Simulation summary

[DFT (r2SCAN)] La₃Ba (110) surface (No. 123), 10.5 Å film: E_surf = 0.56 J m-2
[hybrid DFT (HSE06)] sodium copper trifluoride (NaCuF₃) (No. 62), (001)-oriented surface, 8.1 Å film (remark: doubtful: the cells may differ in a second way, such as a distortion that only some of them made, so their differences needn't come from the stated change): E_surf = 0.30 J m-2